Calculated properties

DFT (r2SCAN) predicts that W3Mo (space group Cmmm, #65) has a color coordinate L* of 80, an a* of -1, a b* coordinate in CIELAB colour space of 3 and a C*ab of 3.